DFT results

WC run on VMoSSeTe₂ (P3m1, #156), at 1.5 GPa finished: density of states N(E) averaged over approximately E_F ± 0.4 eV = 0.373 states/eV per atom, spin polarization ratio near the Fermi energy = -21.65 %, largest atomic spin magnetic moment = 0.637 μB
DFT (PBE) run on V₅Si₃ (P6₃/mcm, #193) finished: density of states N(E) averaged over approximately E_F ± 0.4 eV = 0.936 states/eV per atom, largest atomic spin magnetic moment = 0.000 μB, spin polarization ratio near the Fermi energy = 2.70 %